{"formula": "trigonal Rh4IrPt7", "sg": "No. 164", "xc": "r²SCAN", "N(EF) [per eV per atom]": 1.65}
{"formula": "rhombohedral Sr2Pd2Cu15", "sg": "No. 166", "xc": "r²SCAN", "N(EF) [per eV per atom]": 0.31}